DFT results

## Sn2LaSb in P4/mmm
r²SCAN+rVV10 results
CIE 1976 lightness: 85
CIELAB red-green coordinate a*: 0.00
CIELAB b*: 3
CIELAB chroma C*: 3

## Al2Pt4ScY in P-6m2
r²SCAN results
position of the reflectivity dip: 480 nm
reflectance at the dip: 40 %

## NiHgF6 in R-3
HSE06 results
computed direct gap E_g^dir: 3.35 eV
bandgap calculated with spin–orbit coupling (SOC): 3.30 eV

## lishizhenite (ZnFe2(SO4)4·14H2O)
HSE06 results
max abs(m) in Fe atomic spheres: 4.09 μ_B

## Sn3GaIr in C2/m
r²SCAN results
formation energy per atom: -0.13 eV per atom

## GaZn2 in Pnma
r²SCAN results
average volume of zinc atoms by Bader partitioning: 15.1 Å3
average volume of gallium atoms by Bader partitioning: 17.6 Å3

## AlMgB4 in Pbam
r²SCAN results
CIE 1976 lightness: 78
CIELAB red-green coordinate a*: 0.00
CIELAB b*: 30
CIELAB chroma C*: 30

## NbYRa2O6 in Fm-3m
HSE06 results
computed direct gap E_g^dir: 4.50 eV
bandgap calculated with spin–orbit coupling (SOC): 4.48 eV
computed minimum direct band gap with spin-orbit coupling: 4.50 eV

## SnAuPdCa in F-43m
r²SCAN results
NN Ca–Au separation: 2.97 Å
NN Ca–Pd separation: 2.97 Å
NN Pd–Sn separation: 2.97 Å

## PaCa5N5 in C2/m
r²SCAN results
m_e* at 15° from [101]: 0.45 m0
m_e* at 13° from [10−1]: 0.46 m0
electron effective mass along b: 0.60 m0

## MgHgTe2 in P3m1
GW (G0W0 from r²SCAN) results
computed direct gap E_g^dir: 1.17 eV
Z factor at the valence band edge: 0.73
quasiparticle renormalization factor Z at the CBM: 0.76
bandgap calculated with spin–orbit coupling (SOC): 0.94 eV
computed minimum direct band gap with spin-orbit coupling: 0.94 eV

## NbW2Mo in F-43m
r²SCAN results
V/N: 16.2 Å³ per atom

## ZnBa3Si2 in P2_1/c
r²SCAN results
formation energy per atom: -0.42 eV per atom

## SrMn3Al9 in C2/m
r²SCAN results
average volume of strontium atoms by Bader partitioning: 17.4 Å3
average volume of manganese atoms by Bader partitioning: 18.1 Å3
average volume of aluminum atoms by Bader partitioning: 16.0 Å3

## K2PdSe2O8 in P-1
HSE06 results
computed band gap E_g: 3.85 eV

## Ga2RhRuLa in I-4m2
r²SCAN results
rigidity modulus: 39.8 GPa
Young's modulus of elasticity: 107 GPa
ν: 0.34
crystal density: 8.52 g/cm^3
bulk modulus of elasticity: 113 GPa
universal elastic anisotropy index: 0.66